First-principles data

According to harmonic transition-state theory on rev-vdW-DF2, the reaction Co(tmeda)Cl2* + Si* → Co(tmeda)Cl* + SiCl* on Co/Si-terminated CoSi(100) (tmeda: tetramethylethylenediamine) (remark: this method missed its lab check on barriers) has a common logarithm of the rate constant of the forward reaction in s⁻¹ per site, at 200 °C and unit coverages of 8.8, a common logarithm of the rate constant of the forward reaction in s⁻¹ per site, at 300 °C and unit coverages of 9.5, a common logarithm of the rate constant of the forward reaction in s⁻¹ per site, at 400 °C and unit coverages of 10.0 and a log10 k_b (s⁻¹ per site, unit coverages) at 300 °C of 10.9.

At the harmonic transition-state theory on rev-vdW-DF2 level, the reaction Al(dmap)I2* → AlI2* + dmap* on Al/Ni-terminated NiAl(110) (dmap: 1-dimethylamino-2-propoxide) (remark: this method missed its lab check on barriers; the barrier may be far too high, as the path may not begin at the reactant's lowest pose; DFT didn't follow the whole path) shows a log10 k_b (s⁻¹ per site, unit coverages) at 300 °C of 8.0 and a base-10 logarithm of the reactive sticking coefficient at 300 °C of -0.1.

According to RPBE on rescaled rev-vdW-DF2 geometries, migration of the B atom from a deeper site toward the Al-terminated (110) surface of Al3Ta (boron at 1.4 atoms per nm², moving from its lowest energy minimum at depths of 2.15 to 5 Å to its lowest at depths up to 2.15 Å) (remark: not checked against measurements) has an E_a (overall, without ZPE) of 2.20 eV.

At the rev-vdW-DF2 level, the reaction Mo(NH)* → Mo* + NH* on Mo/N-terminated β-Mo2N(001) (remark: this method missed its lab check; the program warned about an electronic state; the saddle has no imaginary mode on a rigid slab; the barrier may be too low, as DFT didn't follow the whole path) shows an energy barrier for the surface reaction from the adsorbed initial state of 0.89 eV.

At the r²SCAN level, C14 MoBe2 (crystal structure from r2SCAN) shows a ρλ along the a axis at constant λ of 18.4 ×10⁻¹⁶ Ω m², a ρλ along the c axis at constant λ of 11.4 ×10⁻¹⁶ Ω m² and a ρλ product (constant mean free path, from the direction-averaged conductivity) of 15.3 ×10⁻¹⁶ Ω m².

According to transition-state theory on HSE06-D3(BJ)//r²SCAN+rVV10 with a ωB97M-V cluster correction, the etch step Cl2(g) → Cl (held as an anion, near the surface but with no covalent bond to it) + Cl (on the site's own Si and its neighbour Ge), with the surface's Si-Ge (the named bond) parted (the first reaction of Cl2 near the Si-Ge dimer bond of (*Ge)(*GeCl)(*Si)SiCl) on Si0.5Ge0.5(100)-(2×1), with one Cl on each dimer atom (1.22 nm^2 surface supercell) (remark: r2SCAN+rVV10 missed its lab check on barriers; another bond may react more easily; one random arrangement of the alloy) has a log10 of the gas-surface reaction rate per open site in s⁻¹ at 1 Torr and 25 °C, gas phase as the initial state of -11.0, a log10 of the gas-surface reaction rate per open site in s⁻¹ at 1 Torr and 250 °C, gas phase as the initial state of -5.2, a log10 of the gas-surface reaction rate per open site in s⁻¹ at 1 Torr and 600 °C, gas phase as the initial state of -2.0, a log10 k (k in s⁻¹) at 25 °C, starting from the adsorbed state of -3.8 and a log10 k (k in s⁻¹) at 250 °C, starting from the adsorbed state of 3.0.

At the HSE06 on r²SCAN geometries level, a Zn atom (bonded to 4 O at 1.91 to 2.31 Å) in amorphous In-Ga-Zn oxide (In:Ga:Zn = 5:1:3) (defect-free, quenched sample 4) (remark: such values missed their lab check; a learned potential made the glass) shows a ⁶⁷Zn quadrupolar coupling constant C_Q of 35.8 MHz.

At the RPBE-D3//r²SCAN+rVV10 level, SiF4 adsorbed on bare rutile TiO2(110) (coverage 0.87 per nm², intact) (remark: not checked against measurements; depends on the slab's thickness; at best metastable, as a reacted form is lower in r2SCAN+rVV10) shows an electronic adsorption energy ΔE_ads, exothermic negative of -0.41 eV.

At the RPBE level, Al on Ni's site in NiSi2 (space group Fm-3m) (remark: not checked against measurements) shows a relaxation volume ΔV_rel of 13.2 Å^3, a slope of the defect formation energy versus biaxial strain in the (001) plane (tensile positive) of -66 meV/% and a slope of defect formation energy vs. axial tensile strain, uniaxial stress in the [100] direction of -19 meV/%.

According to r²SCAN+rVV10, a C atom (bonded to 2 H, O and C) of intact adsorbed EtOH on bare Ge(100) p(2×2) surface with tilted dimers (at a coverage of 0.78/nm²) has a carbon–hydrogen bond length of 1.09 Å, a carbon–oxygen bond length of 1.46 Å, an interatomic distance between bonded C atoms of 1.50 Å and a perpendicular height above the outermost heavy atom of the adsorbate-free substrate of 1.3 Å.

According to HSE, Ge replacing Zr in monoclinic zirconium oxide (space group P21/c, No. 14) (charge -1, spin 1/2, about C1 symmetry, nucleus: O with 1 Ge at 1.84 Å and 2 Zr at 2.10 to 2.17 Å, 1.84 Å from the atom with the most spin) (remark: this charge is never the stable one) has a smallest-magnitude principal value of the ¹⁷O hyperfine tensor of -49.8 MHz, an intermediate-magnitude principal value of the ¹⁷O hyperfine tensor of -50.4 MHz, a largest-magnitude principal value of the ¹⁷O hyperfine tensor of -89.2 MHz and a core spin-polarisation contribution to A_iso(¹⁷O) of 9.77 MHz.

At the HSE level, O vacancy with 2 added F atoms near the amorphous Al2O3/amorphous InGaZn4O7 interface (0.2 Å into the a-Al2O3 from interface 1) (remark: one site in one model; this method missed its lab check) shows an isotropic O-17 hyperfine coupling constant of the atom with the largest spin density, charge state +1 of -49.2 MHz.

At the RPBE//rev-vdW-DF2 level, the reaction Ti(C2H5)CpCl2* + H* → TiCpCl2* + C2H6* on Al-terminated γ-TiAl(110) (remark: this method puts whole depositions too far uphill; may include the slab's own magnetism) shows an energy of reaction with all species adsorbed separately of -1.43 eV.

According to PBE0-D3(BJ)//ωB97X-D3(BJ), gaseous TaF4(OtBu) (name: (tert-butoxo)tetrafluorotantalum) (remark: not checked against measurements) has a first vertical ionization energy of 11.34 eV, an adiabatic ionisation potential (AIP) for forming the rearranged cation of 9.52 eV, an adiabatic electron affinity (AEA) of 0.60 eV and a VDE of the anion of 1.87 eV.

At the harmonic transition-state theory on rev-vdW-DF2 level, Me-amd* + NH3* → HMe-amd* + NH2* on the Rh(111) surface (HMe-amd: N,N'-dimethylacetamidine, Me-amd: N,N'-dimethylacetamidinate) (remark: this method missed its lab check on barriers) shows a common logarithm of the rate constant of the forward reaction in s⁻¹ per site, at 200 °C and unit coverages of 4.6, a common logarithm of the rate constant of the forward reaction in s⁻¹ per site, at 300 °C and unit coverages of 5.6, a common logarithm of the rate constant of the forward reaction in s⁻¹ per site, at 400 °C and unit coverages of 6.3 and a log10 k_b (s⁻¹ per site, unit coverages) at 300 °C of 9.8.

At the r²SCAN ΔSCF on HSE06 geometries level, an O atom (bonded to 2 Si at 1.60 to 1.62 Å with an angle of 143°; 3.8 Å from the defect's centre; 0.1 Å into the Si from the interface) at N on Si's site with added H (charge 0; 3.5 Å into the Si from the interface) in a stack of SiO2/Si(001) (remark: atoms' shifts narrowly missed their lab check; one small model of the interface; includes this model's interface dipole) shows a ΔE_B(O 1s) referenced to the average line position inside the a-SiO2 layer without the defect of -1.04 eV.

According to r²SCAN, the amorphous phase of In-Ga-Zn-O with 1:2:1 cation stoichiometry (defect-free) (remark: such values missed their lab check; a learned potential made the glass) has a mean size of the quadrupole coupling C_Q of ⁶⁷Zn (highest of 4 quenched samples) of 25.1 MHz, a scatter (1σ) of the mean size of the quadrupole coupling C_Q of ⁶⁷Zn (over 4 quenched samples) of 1.6 MHz, a mean size of the quadrupole coupling C_Q of ⁷¹Ga (mean over 4 quenched samples) of 16.5 MHz, a mean size of the quadrupole coupling C_Q of ⁷¹Ga (lowest of 4 quenched samples) of 15.5 MHz, a mean size of the quadrupole coupling C_Q of ⁷¹Ga (highest of 4 quenched samples) of 17.3 MHz and a scatter (1σ) of the mean size of the quadrupole coupling C_Q of ⁷¹Ga (over 4 quenched samples) of 0.9 MHz.

At the r²SCAN+rVV10 level, the reaction Si-Si + NH3 → Si-NH2 + H-Si of one molecule with one Si-Si bond in a-Si:H (10% H, H12Si108 cell) (at one 2.33 Å bond picked as typical, with the attacked Si bonded to 4 Si, and the leaving Si to 4 Si at angles of 98°, 99° and 102° to the bond, before the molecule comes) (remark: a learned potential made the glass) shows a QTAIM charge of the attacked Si center of -0.01 e and a Bader charge q(Si) of the leaving atom of 0.17 e.

At the PW6B95-D3(BJ)//ωB97X-D3(BJ) level, gaseous RhO(acac)(CO) (acac: acetylacetonate) (remark: the singlet is spin-contaminated, so the true gap may be twice this) shows a spin-state splitting (singlet minus triplet) of 31.2 kJ/mol.

At the rev-vdW-DF2 level, Al/Sc-terminated Al3Sc(111) with adsorbed CH2CHC (remark: this method missed its lab check) shows a formation energy ΔE_f with respect to gaseous CH4 and H2 of 3.35 eV.

At the LAK on r²SCAN geometries level, a Zn atom (bonded to 4 O; to 5 O without the defect; 3.18 Å from the defect) at interstitial H (charge -1; as H on metal; nearest metals Zn at 1.6 Å, Zn at 1.9 Å, In at 2.7 Å, Zn at 2.9 Å and Zn at 2.9 Å) in amorphous In-Zn oxide (In:Zn = 1:3) (remark: such values missed their lab check; a learned potential made the glass; usually not the lowest form at this charge; includes a lasting rearrangement of the glass) shows a ⁶⁷Zn quadrupolar coupling constant C_Q of 18.3 MHz.

According to r²SCAN-D4//PBE0-D3(BJ), the gas-phase reaction Mg(NiPr2)2 → Mg(NiPr2) + NiPr2 (remark: not checked against measurements) has a bond strength as the dissociation enthalpy at T = 298 K of 278.3 kJ/mol.

According to rev-vdW-DF2, an ordered monolayer of the thiol C11H22S (R-SH → RS* + ½ H2, R = undec-10-enyl) on clean Ru(0001) single-crystal surface (5.29 molecules/nm², 1 per cell) (remark: this kind of calculation missed its lab check) has a monolayer height, measured from the uncoated surface's highest atom to the molecules' highest atom with H omitted of 15.7 Å.

According to r²SCAN+rVV10, AlCl3 adsorbed on hydroxylated monoclinic HfO2(-111), with 2.3 terminal OH and 2.3 bridging OH per nm² (coverage 0.76 per nm², intact) (remark: not checked against measurements; counts from the monomer, though the vapour can be largely dimers) has an electronic adsorption energy ΔE_ads, exothermic negative of -3.42 eV.

According to r²SCAN, an In atom (neighbours O at 2.10, 2.11, 2.12, 2.14 and 2.36 Å; nearest metal Ga at 3.22 Å; 4.22 Å from the defect) at an O vacancy holding one H (charge 0; as H on metal; the missing O was bonded to 1 In, 1 Ga and 2 Zn; nearest metals In at 2.0 Å, In at 2.0 Å, Zn at 2.1 Å, Ga at 2.6 Å and Zn at 3.3 Å) in amorphous phase of In-Ga-Zn-O with 1:1:2 cation stoichiometry (remark: a learned potential made the glass; it may ionize in a larger cell; this form is never the stable one in HSE06) has a s-projected atomic spin population (PAW sphere) of 0.006 electrons, a p-orbital spin population in the atom's PAW sphere of 0.002 electrons and a d-orbital spin population in the atom's PAW sphere of 0.000 electrons.

According to r²SCAN, an In atom (bonded to 6 O at 2.13 to 2.38 Å) in amorphous phase of In-Ga-Zn-O with 3:1:2 cation stoichiometry (defect-free, melt-quenched sample 3) (remark: such values missed their lab check, which had only other elements; a learned potential made the glass) has a ¹¹⁵In nuclear quadrupole coupling constant (C_Q) of -98 MHz and an EFG asymmetry parameter η of 0.85.

According to PW6B95-D3(BJ)//ωB97X-D3(BJ), the reactant complex of the gas-phase oxidative addition Ru(CO)3 + NH3 → RuH(NH2)(CO)3 (singlet) (remark: not checked against measurements) has a relative enthalpy ΔH at 298 K (isolated reactants taken as zero) of -138.9 kJ/mol.

At the DD-r²SCAN level, Nb replacing Ga in wurtzite gallium(III) nitride (total magnetization (μB): 0 for q = +2, 1 for q = +1) shows a ΔQ (+2/+1) of 1.39 amu^½ Å and a largest atom displacement on changing charge state, +2/+1 of 0.10 Å.

According to r²SCAN+rVV10, BuSH adsorbed on Mo(110), with half a layer of O in threefold hollows (2×1) (associative (non-dissociative) adsorption at 0.89 nm⁻²) (remark: not checked against measurements; at best metastable, as a reacted form is lower in r2SCAN+rVV10) has an electronic adsorption energy ΔE_ads, exothermic negative of -1.45 eV.

According to B3LYP-D4/C-PCM, the first intermediate in the aqueous cleavage of the Si-N bond of Si(OH)3-NHSiH3 (a cluster model of silicon nitride) by water (helped by ethylenediamine) (3 further explicit waters, etchant at 1 mol/L, associative path; at this point: adduct) has a distance between the central Si and the leaving N of 1.768 Å.

According to ωB97M-V/SMD//B3LYP-D4 with no outer waters, [Ga(C10H12N2O8)]⁻(aq) (distorted octahedral, singlet, ligand bound by 2 amine N and 4 carboxyl O; ligand, in any protonation state: ethylenediaminetetraacetate) has a Ga charge in Knizia's intrinsic atomic orbital scheme of 1.21 e and an intrinsic atomic orbital charge on the ethylenediaminetetraacetate ligand of -2.22 e.

According to DD-RSH-CAM, Hf replacing Sn in tetragonal stannous oxide (remark: a charge may not be stable; a further charge may be stable; this method missed its lab check) has a highest stable charge state of 1 e.